Simulation summary

[HSE] Si monovacancy near the SiO2/Si(001) interface (model 3), 8.8 Å deep on the Si side of interface 2, 4 Si bonds at the site (remark: one site in one model; this method missed its lab check): transition level above valence band of Si (+1/0) = 0.01 eV, transition level below conduction band of Si (+1/0) = 1.11 eV, transition level above valence band of amorphous SiO2 (+1/0) = 4.18 eV, transition level below conduction band of amorphous SiO2 (+1/0) = 3.30 eV